formula & system & method & remark & mean length of the stretching bonds [Å] & Cartesian force constant between the bond's two atoms (along the bond) [eV/Å²] & share of the named motion in the band [%] \\
\hline
a-SiO₂ with 4.1 surface OH sites per nm² & band of the Si-O stretch of OH bonded to Si (mixed with the motion of the slab's own bonds; the lower in wavenumber of 2 such; one mode per cell) at the reacting site before the step O-H* + O-SiMe2(NMe2)* → (O)2SiMe2* + HNMe2 (earlier: SiMe2(NMe2)2 binds at O-H and loses NMe2 as HNMe2), 1.5 nm² cell & r2SCAN+rVV10 & one small patch, and a learned potential made the glass & 1.630 & 25.8 & 71 \\